Computed values

Calculations on the (110) surface of β′-AgCd (7.0 Å slab) with PW91 yield an electron work function of 4.2 eV.